Sb2Te3, sheet | HSE06 hybrid DFT | electron affinity: 4.26 eV
YNaOS(112̄0) surface in P3m1, 8.5-Å-thick slab | GGA-PBE | electron affinity: 2.01 eV
MgTaNbO₆(100) surface in P4̄2₁m, 4.7-Å-thick slab | vdW-DF-cx | electron affinity: 4.81 eV
BaAl₂Si₂(010) surface in Pnma, 8.5-Å-thick slab | GGA-PBE | electron affinity: 3.23 eV